RbTi4N5 (rubidium titanium nitride) (#166) was studied in r2SCAN, where its density equals 5.18 g/cm³, its energy above competing phases equals 37 meV/atom, its cohesive energy equals 5.91 eV/atom and its states at Fermi level equals 0.23 per eV per atom. MnFeSi2 (Fm-3m) was studied in r2SCAN, where its density equals 6.70 g/cm³, its energy above competing phases equals 131 meV/atom, its cohesive energy equals 4.51 eV/atom and its states at Fermi level equals 0.56 per eV per atom. HfGe2O6 (P-31m) was studied in PBEsol, where its density equals 7.47 g/cm³ and its energy above competing phases equals 28 meV/atom. Within r2SCAN, Ca7PbO8 (calcium lead oxide) (#225) is found to have a density of 4.46 g/cm³, an energy above competing phases of 47 meV/atom and a cohesive energy of 5.43 eV/atom. Within r²SCAN+U, Ba2Sr2Ni7GaV8O32 (#1) is found to have a density of 4.91 g/cm³ and an energy above competing phases of 23 meV/atom. ThP2O7 (#2) was studied in r2SCAN, where its density equals 3.91 g/cm³, its energy above competing phases equals 12 meV/atom and its cohesive energy equals 6.23 eV/atom. As measured, ThP2O7 (α, cubic, Pa-3) has a density of 4.06 g/cm³ (powder). Within r²SCAN+rVV10, BaAgPoF (#129) is found to have a density of 7.67 g/cm³, an energy above competing phases of -15 meV/atom and a cohesive energy of 4.26 eV/atom. Within r2SCAN, GdCo3B2 (gadolinium cobalt boride) (#191) is found to have a density of 9.09 g/cm³, an energy above competing phases of 36 meV/atom, a cohesive energy of 5.46 eV/atom and a states at Fermi level of 0.34 per eV per atom. La3Zn3HfTaO12 (#206) was studied in r2SCAN, where its density equals 7.16 g/cm³ and its cohesive energy equals 6.33 eV/atom. MgScReN4 (magnesium scandium rhenium nitride) (#74) was studied in r2SCAN, where its density equals 6.31 g/cm³ and its cohesive energy equals 5.56 eV/atom. Within r²SCAN+rVV10, SrLaBiTe (strontium lanthanum bismuth telluride) (#123) is found to have a density of 6.39 g/cm³, an energy above competing phases of 41 meV/atom and a cohesive energy of 4.44 eV/atom. GeN (P63/mmc) was studied in r²SCAN+rVV10, where its density equals 5.49 g/cm³, its energy above competing phases equals 210 meV/atom and its cohesive energy equals 4.42 eV/atom. Mg31HgSe31 (magnesium mercury selenide) (#99) was studied in r²SCAN+rVV10, where its density equals 4.37 g/cm³, its energy above competing phases equals 27 meV/atom and its cohesive energy equals 3.65 eV/atom. Zr3Ti3BSb2 (#189) was studied in r2SCAN, where its density equals 6.65 g/cm³, its energy above competing phases equals -7 meV/atom, its cohesive energy equals 5.42 eV/atom and its states at Fermi level equals 0.20 per eV per atom. Within PBEsol, HfVSi (Pnma) is found to have a density of 9.17 g/cm³, an energy above competing phases of 20 meV/atom and a states at Fermi level of 0.66 per eV per atom. Sr3Ca2As3 (strontium calcium arsenide) (#193) was studied in r²SCAN+rVV10, where its density equals 4.07 g/cm³, its energy above competing phases equals 21 meV/atom, its cohesive energy equals 3.71 eV/atom and its states at Fermi level equals 0.01 per eV per atom. WNiP6 (tungsten nickel phosphide) (#12) was studied in r2SCAN, where its density equals 5.44 g/cm³, its energy above competing phases equals 214 meV/atom, its cohesive energy equals 4.25 eV/atom and its states at Fermi level equals 0.41 per eV per atom. Within r2SCAN, intermetallic TaNi (#51) is found to have a density of 14.14 g/cm³, an energy above competing phases of 147 meV/atom, a cohesive energy of 6.45 eV/atom and a states at Fermi level of 0.75 per eV per atom. Within r2SCAN, AgInGeS4 (Pna21) is found to have a density of 4.16 g/cm³, an energy above competing phases of 18 meV/atom and a cohesive energy of 3.48 eV/atom. Ba3Sc2Te2O12 (#132) was studied in r2SCAN, where its density equals 5.88 g/cm³ and its cohesive energy equals 5.40 eV/atom. K2ZnSnTe4 (potassium zinc tin telluride) (#121) was studied in r²SCAN+rVV10, where its density equals 4.91 g/cm³ and its cohesive energy equals 2.88 eV/atom. Zr6Hg2C5 (zirconium mercury carbide) (#166) was studied in r2SCAN, where its density equals 8.40 g/cm³, its energy above competing phases equals -6 meV/atom, its cohesive energy equals 6.48 eV/atom and its states at Fermi level equals 0.24 per eV per atom. Na3Ga3W2O12 (sodium gallium tungsten oxide) (#230) was studied in r2SCAN, where its density equals 5.82 g/cm³, its energy above competing phases equals 34 meV/atom and its cohesive energy equals 5.30 eV/atom. Pd18P23S13 (#1) was studied in r2SCAN, where its density equals 5.16 g/cm³, its energy above competing phases equals 26 meV/atom, its cohesive energy equals 4.00 eV/atom and its states at Fermi level equals 0.15 per eV per atom.